Computed values

crystal, symmetry, case, functional, remark, result
monoclinic calcium platinum germanide (Ca₂PtGe₂), C2/m, "neutral vacant Pt site (Va(Pt)), 30-atom simulation cell", DFT-HSE06, -, DOS within ~0.4 eV of EF 0.321 states/eV per atom
Al3Ga2NP4, P1, -, DFT-PBEsol, doubtful, average electron effective mass 0.32 m0
triclinic yttrium bismuth scandium oxide (YBi₂ScO₆), P1, -, OFR2, doubtful: it includes the strain energy of another functional's geometry, E_f -2.43 eV per atom
trigonal barium scandium tantalum oxide (Ba₃ScTa₂O₉), P-3m1, "neutral antisite Ba on the Ta sublattice (Ba(Ta)), 30-site supercell, all Δμ = 0 relative to the elemental phases", r²SCAN+rVV10, -, E_f 5.64 eV
Nb4VGe3, I4/mcm, -, PET-MAD-S 1.6 (machine-learned potential), -, atomic volume 16.0 A^3/atom
BeV2O6, C2, "N substituting for O (site 3 of 3), 8.33% N", LDA+U, -, net spin magnetic moment per cell 1 μB; maximum site-projected spin moment 0.481 μB
orthorhombic strontium palladium bismuth antimonide (Sr₄Pd₈Bi₃Sb), Fmm2, -, BEEF-vdW, doubtful: it includes the strain energy of another functional's geometry, alloy formation enthalpy from the Pmmn parent compounds SrPd₂Bi and SrPd₂Sb 0.083 meV/atom
monoclinic rubidium lanthanum chloride (Rb₃LaCl₆), C2/m, "(010) surface plane, film 12.0 angstroms in thickness", DFT-PBEsol, -, ionisation energy 7.01 eV